First-principles data

Within harmonic transition-state theory on optB88-vdW//rev-vdW-DF2, the reaction Al(CH3CH(CH2)CH3)2(CH2CHCH2)* → Al(CH3CH(CH2)CH3)2* + CH2CHCH2* on Al/Rh-terminated RhAl(110) (remark: the same calculation in rev-vdW-DF2 missed its lab check on barriers; the barrier may be far too high, as the path may not begin at the reactant's lowest pose; the path may not begin at the reactant's pose; no saddle was found on the path) is found to have a 300 °C reverse rate constant per site at unit coverages, log10(k/s⁻¹) of 4.5 and a log₁₀ of the surface reaction probability per collision from the gas phase at 300 °C of 0.0. Within harmonic transition-state theory on optB88-vdW//rev-vdW-DF2, the dissociation of SiClN(C(CH₃)(NCH(CH₃)₂))(CH(CH₃)₂)* into SiN(C(CH₃)(NCH(CH₃)₂))(CH(CH₃)₂)* and Cl* on Ni/Si-terminated NiSi(111) (remark: the same calculation in rev-vdW-DF2 missed its lab check on barriers) is found to have a 300 °C reverse rate constant per site at unit coverages, log10(k/s⁻¹) of 3.2. Within harmonic transition-state theory on optB88-vdW//rev-vdW-DF2, the reaction Ti(CH3CH(CH3)O)2N* + H* → Ti(CH3CH(CH3)O)N* + CH3CH(CH3)OH* on N/Ti-terminated TiN(100) (remark: the same calculation in rev-vdW-DF2 missed its lab check on barriers; the saddle is only one stage's, and another may be higher; a lower minimum than the products' lies just after the saddle; DFT didn't follow the whole path) is found to have a 300 °C reverse rate constant per site at unit coverages, log10(k/s⁻¹) of 11.0. the Al(C₂H₅)₂* + TaCl₅* → Al(C₂H₅)₂Cl* + TaCl₄* step on the (110) surface of Al₃Ta with Al termination was studied in harmonic transition-state theory on r2SCAN+rVV10//rev-vdW-DF2 (remark: the same calculation in rev-vdW-DF2 missed its lab check on barriers; the program warned about an electronic state), where its 300 °C reverse rate constant per site at unit coverages, log10(k/s⁻¹) equals -1.3. Within harmonic transition-state theory on rev-vdW-DF2, the reaction Si3H8* + Cl* → SiH3SiH2SiH2* + HCl* on Mo/Si-terminated tetragonal MoSi2(110) (remark: this method missed its lab check on barriers; a bond is so stretched that an adsorbate may be little more than its pieces) is found to have a 300 °C reverse rate constant per site at unit coverages, log10(k/s⁻¹) of 12.1. Within harmonic transition-state theory on RPBE//rev-vdW-DF2, TiCpCl3 dechlorination (TiCpCl3* + AlH₃* → TiCpCl2* + AlH₃Cl*) on the Al termination of γ-TiAl(110) (remark: a bond is so stretched that an adsorbate may be little more than its pieces; may include the slab's own magnetism; the path may rise further; only an estimate, as no saddle converged; further bonds break past the saddle) is found to have a 300 °C reverse rate constant per site at unit coverages, log10(k/s⁻¹) of 1.3. Within harmonic transition-state theory on r2SCAN+rVV10//rev-vdW-DF2, Ir–F bond scission in IrF* to give Ir* and F* on Si-modified Ir(111) (16.5 Si adatoms per nm²) (lateral cell area: 1.03 nm²) (remark: the same calculation in rev-vdW-DF2 missed its lab check on clean surfaces' barriers; the surface itself rearranges; the layer has a lower arrangement that the search missed; the barrier may be far too high, as the path may not begin at the reactant's lowest pose; counts from the reactant's rearranged layer; the top may be too high, as its layer is in a higher form than the reactant's; the layer is metastable) is found to have a 300 °C reverse rate constant per site at unit coverages, log10(k/s⁻¹) of -5.9. Within harmonic transition-state theory on RPBE//rev-vdW-DF2, the dissociation of adsorbed SiI₃OCH(CH₃)₂ into adsorbed SiI₂OCH(CH₃)₂ and adsorbed I on the Si-terminated (021) surface of C49-TiSi₂ (indexed with a < c < b) is found to have a 300 °C reverse rate constant per site at unit coverages, log10(k/s⁻¹) of 2.7 and a log₁₀ of the surface reaction probability per collision from the gas phase at 300 °C of -10.5. the reaction Ru(EtCp)(dmpd)* + O* → Ru(EtCp)* + CH3C(CH2)CHC(CH3)CH2O* on Ru(0001) (dmpd: 2,4-dimethylpentadienyl) was studied in harmonic transition-state theory on rev-vdW-DF2 (remark: this method missed its lab check on barriers; the path may rise further; a lower path, on which other bonds change too, may exist; only an estimate, as no saddle converged), where its 300 °C reverse rate constant per site at unit coverages, log10(k/s⁻¹) equals -12.3. the reaction SiClI* → SiI* + Cl* on Ni-terminated δ-Ni2Si(100) (axes b < a < c) was studied in harmonic transition-state theory on RPBE//rev-vdW-DF2 (remark: a bond is so stretched that an adsorbate may be little more than its pieces), where its 300 °C reverse rate constant per site at unit coverages, log10(k/s⁻¹) equals 8.8. the decomposition of adsorbed Al(CH₃CH(CH₂)CH₃)3I to adsorbed Al(CH₃CH(CH₂)CH₃)3 and adsorbed I on Al₃Sc(111) terminated by both Al and Sc was studied in harmonic transition-state theory on optB88-vdW//rev-vdW-DF2 (remark: the same calculation in rev-vdW-DF2 missed its lab check on barriers), where its 300 °C reverse rate constant per site at unit coverages, log10(k/s⁻¹) equals 7.9. Within harmonic transition-state theory on optB88-vdW//rev-vdW-DF2, I atom transfer from adsorbed SiI₃CH₃ to the Si-terminated NbSi₂(101̄2) surface, leaving SiI₂CH₃* (remark: the same calculation in rev-vdW-DF2 missed its lab check on barriers) is found to have a 300 °C reverse rate constant per site at unit coverages, log10(k/s⁻¹) of -1.8 and a log₁₀ of the surface reaction probability per collision from the gas phase at 300 °C of -0.3. Within harmonic transition-state theory on RPBE//rev-vdW-DF2, the conversion of Al(N(CH₃)₂)3* and IrF₆* into Al(N(CH₃)₂)3F* and IrF₅* on aluminum/iridium-terminated IrAl(110) (remark: only an estimate, as no saddle converged) is found to have a 300 °C reverse rate constant per site at unit coverages, log10(k/s⁻¹) of -4.9. Within harmonic transition-state theory on optB88-vdW//rev-vdW-DF2, the reaction Mo(NH)I3* → MoI3* + NH* on Mo/N-terminated β-Mo2N(001) (remark: the same calculation in rev-vdW-DF2 missed its lab check on barriers; only an estimate, as no saddle converged) is found to have a 300 °C reverse rate constant per site at unit coverages, log10(k/s⁻¹) of 7.6. the reaction COH* → OH* + C* on Sc/Si-terminated ScSi(010) (axes c < a < b) was studied in harmonic transition-state theory on optB88-vdW//rev-vdW-DF2 (remark: the same calculation in rev-vdW-DF2 missed its lab check on barriers; no saddle, as the path falls straight to the products), where its 300 °C reverse rate constant per site at unit coverages, log10(k/s⁻¹) equals -2.3. the reaction TiCl4* + Si* → TiCl3* + SiCl* on Si-terminated TiSi(210) (axes b < c < a) was studied in harmonic transition-state theory on r2SCAN+rVV10//rev-vdW-DF2 (remark: the same calculation in rev-vdW-DF2 missed its lab check on barriers), where its 300 °C reverse rate constant per site at unit coverages, log10(k/s⁻¹) equals 5.8. Within harmonic transition-state theory on r2SCAN+rVV10//rev-vdW-DF2, the step WO(OH)Cl₂* + H* → WOCl₂* + H₂O* on the Si-terminated (112) facet of the tetragonal phase of WSi₂ (remark: the same calculation in rev-vdW-DF2 missed its lab check on barriers; the saddle is only one stage's, and another may be higher; DFT didn't follow the whole path) is found to have a 300 °C reverse rate constant per site at unit coverages, log10(k/s⁻¹) of -0.8. Within harmonic transition-state theory on RPBE//rev-vdW-DF2, the reaction SiC* → C* + Si* on Si-terminated CoSi2(111) (remark: the surface itself rearranges) is found to have a 300 °C reverse rate constant per site at unit coverages, log10(k/s⁻¹) of 6.9. HCOOH* → HCO* + OH* on Mo(110) precovered with 10.7 O atoms/nm² (lateral cell area: 1.12 nm²) was studied in harmonic transition-state theory on r2SCAN+rVV10//rev-vdW-DF2 (remark: the same calculation in rev-vdW-DF2 missed its lab check on clean surfaces' barriers; the layer has a lower arrangement that the search missed; the barrier may be far too high, as the path may not begin at the reactant's lowest pose; counts from the reactant's rearranged layer; the top may be too high, as its layer is in a higher form than the reactant's), where its 300 °C reverse rate constant per site at unit coverages, log10(k/s⁻¹) equals -9.7. the reaction Ru(acac)2(CO)2* → Ru(CH3C(O)CC(CH3)O)(acac)(CO)2* + H* on Al-terminated RuAl(100) (acac: acetylacetonate) was studied in harmonic transition-state theory on r2SCAN+rVV10//rev-vdW-DF2 (remark: the same calculation in rev-vdW-DF2 missed its lab check on barriers; a bond is so stretched that an adsorbate may be little more than its pieces), where its 300 °C reverse rate constant per site at unit coverages, log10(k/s⁻¹) equals -3.7. the reaction Ni(Me-amd)* → Ni* + Me-amd* on Al/Ni-terminated NiAl(110) precovered with 4.3 CN per nm² (0.94 nm² cell, Me-amd: N,N'-dimethylacetamidinate) was studied in harmonic transition-state theory on r2SCAN+rVV10//rev-vdW-DF2 (remark: the same calculation in rev-vdW-DF2 missed its lab check on clean surfaces' barriers; the layer rearranges into a higher form than its reference, and a lower one may exist; the saddle has no imaginary mode on a rigid slab; the search may have missed a lower arrangement of the layer), where its 300 °C reverse rate constant per site at unit coverages, log10(k/s⁻¹) equals 5.2. Within harmonic transition-state theory on r2SCAN+rVV10//rev-vdW-DF2, the reaction HI* + F* → HF* + I* on Rh(111) (remark: the same calculation in rev-vdW-DF2 missed its lab check on barriers; no saddle, as the path falls straight to the products; the slab's lower magnetic state isn't used) is found to have a 300 °C reverse rate constant per site at unit coverages, log10(k/s⁻¹) of -2.6. Within harmonic transition-state theory on r2SCAN+rVV10//rev-vdW-DF2, the reaction cyclo[CCHCHCHCH]* → CHCHCHCHC* on Ru/Si-terminated CsCl-type RuSi(110) (remark: the same calculation in rev-vdW-DF2 missed its lab check on barriers; the surface itself rearranges) is found to have a log10 of the reverse rate coefficient in s⁻¹ at 300 °C of 2.9. Within harmonic transition-state theory on RPBE//rev-vdW-DF2, the reaction Ta(CO)* → Ta* + CO* on N-terminated ε-TaN(10-11) (remark: a lower minimum than the products' lies just after the saddle) is found to have a 300 °C reverse rate constant per site at unit coverages, log10(k/s⁻¹) of 13.1. the elementary step CCHCHCHCCC* → CCHCHCHC* + C2* on CoAl(110) with mixed Al/Co termination was studied in harmonic transition-state theory on RPBE//rev-vdW-DF2 (remark: the program warned about an electronic state), where its 300 °C reverse rate constant per site at unit coverages, log10(k/s⁻¹) equals 2.3. Within harmonic transition-state theory on RPBE//rev-vdW-DF2, the reaction Cu(hfac)2* → Cu(hfac)* + hfac* on Al-terminated θ-CuAl2(001) (hfac: hexafluoroacetylacetonate) (remark: the surface itself rearranges; it probably has a faster way to split) is found to have a 300 °C reverse rate constant per site at unit coverages, log10(k/s⁻¹) of 1.0. Within harmonic transition-state theory on r2SCAN+rVV10//rev-vdW-DF2, B2* → 2 B* on Co/Si-terminated CoSi(100) (remark: the same calculation in rev-vdW-DF2 missed its lab check on barriers; the saddle has no imaginary mode on a rigid slab; a lower path, on which other bonds change too, may exist; the barrier may be far too high, as the path may not begin at the reactant's lowest pose; the slab's lower magnetic state isn't used) is found to have a 300 °C reverse rate constant per site at unit coverages, log10(k/s⁻¹) of 10.6. Within harmonic transition-state theory on RPBE//rev-vdW-DF2, the reaction SiHI3* → SiHI2* + I* on Si-terminated MnP-type RhSi(011) (axes b < a < c) (remark: no saddle was found on the path) is found to have a 300 °C reverse rate constant per site at unit coverages, log10(k/s⁻¹) of -0.4 and a log₁₀ of the surface reaction probability per collision from the gas phase at 300 °C of -8.5. Within harmonic transition-state theory on r2SCAN+rVV10//rev-vdW-DF2, the TiCl₄* + AlCl₃* → AlCl₄* + TiCl₃* step on the (110) surface of Al₃Ti with Al termination (remark: the same calculation in rev-vdW-DF2 missed its lab check on barriers; may include the slab's own magnetism; the program warned about an electronic state; close to its periodic image, so may depend on the cell's size; only an estimate, as no saddle converged) is found to have a 300 °C reverse rate constant per site at unit coverages, log10(k/s⁻¹) of 8.0.